First-principles data

DFT (r2SCAN) run on Ta3WV4Ge4 (I4mm) (remark: doubtful: the cell and its end members may not have kept one structure) finished: mixing enthalpy with respect to P4/nmm TaVGe and P4/nmm WVGe = 0.913 meV/atom